Simulation summary

With HSE06 on r2SCAN+rVV10 geometries, we obtain for lithium- and silicon-codoped wurtzite GaN, with 2.08% and 4.17% of cation sites occupied, respectively (zero stress, one Ga45Si2LiN48 SQS supercell, coherent switching path through the planar layered-hexagonal structure) (remark: not checked against measurements) an energy barrier for polarization reversal of 471.7 meV per formula unit. Calculations on Si,Ce-codoped polar orthorhombic Hf0.5Zr0.5O2 (Pca2₁) with 3.12% Si and 3.12% Ce on the cation sites (σ = 0, Hf15Zr15SiCeO64 SQS (one configuration), homogeneous P reversal through P4_2/nmc) with HSE06 on r2SCAN+rVV10 geometries (remark: not checked against measurements; the tetragonal structure is distorted) yield an energy barrier for polarization reversal of 27.1 meV per formula unit. Calculations on orthorhombic Pca2₁ Hf0.5Zr0.5O2 ((011) film, +2% biaxial strain, Hf16Zr16O64 SQS cell, homogeneous polarization switching via the tetragonal phase) with HSE06 on r2SCAN+rVV10 geometries (remark: not checked against measurements; the tetragonal structure is distorted) yield an energy barrier for polarization reversal of 55.2 meV per formula unit. With r²SCAN, we obtain for polar o-HfO2 with 6.25% of the cations replaced by Ba and 3.12% of the O sites left vacant as compensation (film orientation (001), biaxial strain -2%, one Hf30Ba2O62 SQS, switching path: uniform, via Pbcm, oxygen through the cation planes) (remark: not checked against measurements) an energy barrier for polarization reversal of 132.7 meV per formula unit, an energy difference between the reversed and initial states at fixed dopant positions of 0.0 meV per formula unit and a c-axis spontaneous polarization, half the polarization change on switching of 60.5 μC cm⁻².